Compound & Case & Method & Remark & Fermi-contact hyperfine coupling a for silicon-29 [MHz] & ²⁹Si dipolar hyperfine coupling T (A∥ = a_iso + 2T) [MHz] \\
\hline
Si & complex formed by carbon at an interstitial site and carbon on a lattice site, charge -1, spin 1/2, about C2v symmetry, nucleus: Si with 4 Si at 2.35 to 2.36 Å, 9.24 Å from the atom with the most spin, mean of 4 alike & r2SCAN on HSE06 geometries & rough, as it's sensitive to the k-mesh; the isotropic part lacks core polarization & -4.94 & -0.16 \\